AK13 run on rhombohedral Ba6Ni5O15 in No. 155, (10-10) plane strained biaxially by -1% finished: net magnetic moment = 0.08 μB per atom
OFR2 run on WNi7 in Fm-3m, +2.4% uniaxial strain along [111] (remark: doubtful) finished: largest spin moment on one atom = 0.755 μB
r2SCAN run on monoclinic ZrVSi2O7 in No. 5, spins antiparallel between neighbouring (110) planes finished: volume = 11.7 Å³ per atom
PBEsol run on orthorhombic In7Pb5 in No. 25, (001) plane strained biaxially by +1.5% finished: calculated band gap = 0.00 eV